First-principles data

1. Hf$_{3}$ZrO$_{8}$ (space group Amm2, orthorhombic), on the lattice of Hf3TiO8: DFT-PBEsol electron band mass 0.95 mₑ
2. Pb3HfTi2O9 (space group P4mm): DFT-PBE electron band mass 0.97 mₑ
3. HgInGaTe4 (space group I-4), +0.75% biaxial strain in the (001) plane: DFT (LDA) electron band mass 0.06 mₑ
4. Sr3Hf2ZrO9 (space group P4/mmm), +3% biaxial strain in the (001) plane, other dimensions held: DFT-PBEsol electron band mass 0.53 mₑ
5. Pb$_{2}$BiTaO$_{6}$ (space group I4/m, tetragonal): DFT-PBEsol electron band mass 0.39 mₑ
6. Ba$_{2}$ScNbO$_{6}$ (space group P4/mmm, tetragonal): optB88-vdW (remark: doubtful) electron band mass 0.45 mₑ
7. TiVO$_{4}$ (space group P2$_{1}$/m, monoclinic), -3% biaxial strain in the (100) plane: DFT-PBE (remark: doubtful: the gap is so narrow that the bands may be inverted) electron band mass 1.26 mₑ
8. KMgSb (space group P4/nmm, tetragonal): DFT-PBEsol electron band mass 0.28 mₑ